First-principles data

Crystal; Symmetry; Case; Method; Result; measured
BeO; Pm-3n, No. 223; at 5 GPa; HSE06+BSE; "ground-state direct-exciton binding energy 0.731 eV; energy of the lowest optically active exciton 6.388 eV; refractive index n at 589 nm with electron-hole interaction 1.661"; "BeO (P63mc) at ambient pressure: refractive index = 1.724 (at 589 nm); BeO (wurtzite, P63mc) at ambient pressure: exciton binding energy = 175 meV, or 0.175 eV"
HgB2C8N8; P-3m1, No. 164; under biaxial strain of -1.5% in the (0001) plane; HSE06+BSE; "ground-state direct-exciton binding energy 1.983 eV; refractive index n at 589 nm with electron-hole interaction 1.645"; -